Calculated properties

CaF2-type UN2, conduction-band electrons
functional: HSE06+SOC
thermoelectric power at 900 K and a carrier density of 1e+18 cm⁻³: -689 uV/K
thermoelectric power at 900 K and a carrier density of 1e+19 cm⁻³: -640 uV/K
thermoelectric power at 900 K and a carrier density of 1e+20 cm⁻³: -444 uV/K
thermoelectric power at 900 K and a carrier density of 1e+21 cm⁻³: -254 uV/K

tetragonal Ag1 In1 Se4 Si1 (space group #82), at 600 K
functional: r2SCAN+rVV10
heat-carrier mean free path (median): 32 nm
κ-weighted median phonon speed: 1.8 km/s
median lifetime of heat-carrying phonons: 17 ps

monoclinic La1 P5 (space group #11), at 600 K
functional: r²SCAN
κ-weighted median phonon group velocity for transport along the least conductive direction: 1.2 km/s
median lifetime of the phonons responsible for heat conduction along the hardest heat-flow direction: 3.6 ps

AlB12C2 (space group Cm)
functional: r2SCAN and HSE06
ion-clamped dielectric constant: 12.2
ionic dielectric constant ε_ion: 2.94
refractive index: 3.50
birefringence Δn: 0.697
normal-incidence reflectivity from ε∞: 0.308
αel: 21.7 Å³ per formula unit